DFT results

Calculations on monoclinic ordered Al0.5Ga0.5N (C2/m, no. 12) with HSE06@PBE yield a calculated lowest direct bandgap of 3.222 eV.